The (111) surface of K6Co2O5 (P42/mnm) (ending in K2O over K, from the bulk band edges) was studied in r²SCAN+U, where its EA equals -0.09 eV. Within r²SCAN+rVV10, the (001) surface of BaBi2S4 (Cmcm) (ending in BaS over S, from the bulk band edges) is found to have an EA of 3.39 eV.